First-principles data

With LAK, we obtain for Mg2AuN [No. 160] (remark: doubtful: it includes the strain energy of another functional's geometry) a formation energy of -0.65 eV per atom.